According to r2SCAN meta-GGA, an O atom (of a hydroxyl; neighbours Zn at 2.00 Å (which has 4 O), In at 2.17 Å (3 O); H at 0.976 Å; 0.98 Å from the defect) at interstitial H (charge -1; as a hydroxyl; nearest metals In at 2.6 Å, Zn at 2.6 Å, Ga at 2.7 Å, Ga at 2.8 Å and In at 3.0 Å) in glassy InGaZnO₄ (remark: such values missed their lab check; a learned potential made the glass; metals trap two of the electrons, and in HSE06 such forms are almost never as stable as charge +1; includes a lasting rearrangement of the glass) has a ¹⁷O quadrupolar coupling constant C_Q of 6.69 MHz and a quadrupolar asymmetry of 0.70.